Q: What does DFT-r2SCAN give for intermetallic CuZnAl2 (R-3m, no. 166)?
A: The plasma frequency is 7.78 eV, the rms Fermi velocity is 10.9 ×10⁵ m/s, the resistivity times mean free path is 9.44 ×10⁻¹⁶ Ω m², the lowest plasma frequency is 5.89 eV, the highest plasma frequency is 8.57 eV and the resistivity times mean free path along best axis is 8.13 ×10⁻¹⁶ Ω m².

Task: estimate the DFT-r2SCAN result for ThTcAsN (P4/nmm, no. 129).
Answer: magnetic moment 0.20 μB per atom

Q: What does DFT-r2SCAN give for intermetallic NbCoNiZn (F-43m, no. 216)?
A: The states at the Fermi level per eV per atom of its element (Nb 4d) is 0.37, the states at the Fermi level per eV per atom of its element (Co 3d) is 0.096, the states at the Fermi level per eV per atom of its element (Ni 3d) is 0.12 and the states at the Fermi level per eV per atom of its element (Zn 3d) is 0.005.

Task: estimate the r2SCAN+U result for Fr2AgNiF6 (I4/mmm).
Answer: magnetic moment 0.10 μB per atom

Task: estimate the r2SCAN+rVV10 result for NaCeTeS (R3m, no. 160).
Answer: sizes of spin moments (with spin-orbit coupling, Ce) 1.00 μB

Q: What does DFT-r2SCAN give for Au3Zn8 (C2/m)?
A: The states at the Fermi level is 0.17 per eV per atom.

Task: estimate the DFT-r2SCAN result for intermetallic Ba2Ni4InSn (P-3m1, no. 164).
Answer: quadrupole coupling size (In) 455 MHz, highest NQR line (In) 75.8 MHz, field gradient Vzz (Sn) 19.2 ×10²¹ V/m² and field gradient's asymmetry (Sn) 0.00

Q: What does DFT-r2SCAN give for PuAl2Si2 (Imma)?
A: The plasma frequency is 1.63 eV, the rms Fermi velocity is 2.32 ×10⁵ m/s, the resistivity times mean free path is 48.2 ×10⁻¹⁶ Ω m², the lowest plasma frequency is 0.67 eV, the highest plasma frequency is 2.28 eV and the resistivity times mean free path along best axis is 27.7 ×10⁻¹⁶ Ω m².